DFT results

NaCl-type LuTe by r²SCAN, intrinsic part, bands filled at 300 K → spin Hall conductivity in r2SCAN -176 ħ/e S/cm, spin Hall conductivity in r2SCAN with the spin along its own flow 0 ħ/e S/cm
PtRu in P4/nmm, no. 129 by r²SCAN, intrinsic part, bands filled at 300 K → spin Hall conductivity in r2SCAN 1020 ħ/e S/cm, spin Hall conductivity in r2SCAN with the spin along its own flow 266 ħ/e S/cm
Ir2PtO6 in P42/mnm, no. 136 by r²SCAN, intrinsic part, bands filled at 300 K → spin Hall conductivity in r2SCAN 67 ħ/e S/cm, spin Hall conductivity in r2SCAN with the spin along its own flow 91 ħ/e S/cm
BiTe5 in Cmcm, no. 63 by r²SCAN, intrinsic part, bands filled at 300 K → spin Hall conductivity in r2SCAN 225 ħ/e S/cm, spin Hall conductivity in r2SCAN with the spin along its own flow 211 ħ/e S/cm
RhPt in R-3m by r²SCAN, intrinsic part, bands filled at 300 K → spin Hall conductivity in r2SCAN 1767 ħ/e S/cm, spin Hall conductivity in r2SCAN with the spin along its own flow 256 ħ/e S/cm
Al2Ta3 in Cmmm, no. 65 by r²SCAN, intrinsic part, bands filled at 300 K → spin Hall conductivity in r2SCAN -730 ħ/e S/cm, spin Hall conductivity in r2SCAN with the spin along its own flow 244 ħ/e S/cm
BiSrSb in Cmmm, no. 65 by r²SCAN, intrinsic part, bands filled at 300 K → spin Hall conductivity in r2SCAN 197 ħ/e S/cm, spin Hall conductivity in r2SCAN with the spin along its own flow 246 ħ/e S/cm
SnIrTe in P213 by r²SCAN, intrinsic part, bands filled at 300 K → spin Hall conductivity in r2SCAN 668 ħ/e S/cm, spin Hall conductivity in r2SCAN with the spin along its own flow 35 ħ/e S/cm
Rh4Pd5Ge in P4/m by r²SCAN, intrinsic part, bands filled at 300 K → spin Hall conductivity in r2SCAN 520 ħ/e S/cm, spin Hall conductivity in r2SCAN with the spin along its own flow 283 ħ/e S/cm
SnBiTe in P-3m1, no. 164 by r²SCAN, intrinsic part, bands filled at 300 K → spin Hall conductivity in r2SCAN 647 ħ/e S/cm, spin Hall conductivity in r2SCAN with the spin along its own flow 158 ħ/e S/cm
TaBi7H2 in C2/m by r²SCAN, intrinsic part, bands filled at 300 K → spin Hall conductivity in r2SCAN 567 ħ/e S/cm, spin Hall conductivity in r2SCAN with the spin along its own flow 299 ħ/e S/cm
Ta3Be2GaC in Fd-3m by r²SCAN, intrinsic part, bands filled at 300 K → spin Hall conductivity in r2SCAN -1682 ħ/e S/cm, spin Hall conductivity in r2SCAN with the spin along its own flow 0 ħ/e S/cm
Hf2CTe in P63/mmc, no. 194 by r²SCAN, intrinsic part, bands filled at 300 K → spin Hall conductivity in r2SCAN -485 ħ/e S/cm, spin Hall conductivity in r2SCAN with the spin along its own flow 66 ħ/e S/cm
InTl2 in P63/mmc, no. 194 by r²SCAN, intrinsic part, bands filled at 300 K → spin Hall conductivity in r2SCAN -749 ħ/e S/cm
TlAu2K in Pmma, no. 51 by r²SCAN, intrinsic part, bands filled at 300 K → spin Hall conductivity in r2SCAN 108 ħ/e S/cm, spin Hall conductivity in r2SCAN with the spin along its own flow 217 ħ/e S/cm
IrSrAs in P4/nmm, no. 129 by r²SCAN, intrinsic part, bands filled at 300 K → spin Hall conductivity in r2SCAN -58 ħ/e S/cm, spin Hall conductivity in r2SCAN with the spin along its own flow 165 ħ/e S/cm
Pa2ThTe2 in I4/mmm, no. 139 by r²SCAN, intrinsic part, bands filled at 300 K (remark: without its moments) → spin Hall conductivity in r2SCAN -321 ħ/e S/cm, spin Hall conductivity in r2SCAN with the spin along its own flow 146 ħ/e S/cm
Bi3SbAs2 in P3m1, no. 156 by r²SCAN, intrinsic part, bands filled at 300 K → spin Hall conductivity in r2SCAN 454 ħ/e S/cm, spin Hall conductivity in r2SCAN with the spin along its own flow 361 ħ/e S/cm
Bi3In4 in I-43d, no. 220 by r²SCAN, intrinsic part, bands filled at 300 K → spin Hall conductivity in r2SCAN 1219 ħ/e S/cm, spin Hall conductivity in r2SCAN with the spin along its own flow 0 ħ/e S/cm
AlW in P4/nmm, no. 129 by r²SCAN, intrinsic part, bands filled at 300 K → spin Hall conductivity in r2SCAN -114 ħ/e S/cm, spin Hall conductivity in r2SCAN with the spin along its own flow 2 ħ/e S/cm
Re2W in P63/mmc, no. 194 by r²SCAN, intrinsic part, bands filled at 300 K → spin Hall conductivity in r2SCAN -640 ħ/e S/cm, spin Hall conductivity in r2SCAN with the spin along its own flow 77 ħ/e S/cm
jacutingaite (Pt2HgSe3) by r²SCAN, intrinsic part, bands filled at 300 K → spin Hall conductivity in r2SCAN -43 ħ/e S/cm
Pt3Ba in R-3m, no. 166 by r²SCAN, intrinsic part, bands filled at 300 K → spin Hall conductivity in r2SCAN 120 ħ/e S/cm, spin Hall conductivity in r2SCAN with the spin along its own flow 141 ħ/e S/cm
WPt in Pmma by r²SCAN, intrinsic part, bands filled at 300 K → spin Hall conductivity in r2SCAN 90 ħ/e S/cm, spin Hall conductivity in r2SCAN with the spin along its own flow 111 ħ/e S/cm